Calculated properties

Compound  Space group  experiment  Theory  Result
Fe2CrAl  Fm-3m  saturation moment per atom 0.417 μB (L21, 4.2 K)  r2SCAN  largest atomic moment 2.40 μB; magnetisation 0.00 T; size of the spin polarisation at Fermi level 0.0 %
Ca4MnO5  Cm  -  r²SCAN+U  net moment 0.00 μB/atom
BaAuGe3  I4mm  -  PBE  net moment 0.00 μB/atom
TlSrHfTaO6  #216  -  HSE06  calculated band gap 2.83 eV
Ru2Se3S  P21  -  r²SCAN+rVV10  shear modulus 110 GPa; Young's modulus 270 GPa
CaMn2O4  C2221  -  r²SCAN+U+rVV10  energy of formation -2.45 eV/atom
Li2Co(SO4)F2  #2  -  r2SCAN  largest atomic moment 2.58 μB; magnetisation 0.00 T; lead of parallel spins over the best other order -4 meV per magnetic atom
Sc4Co2Cd2In3  #10  -  r2SCAN  calculated band gap 0.00 eV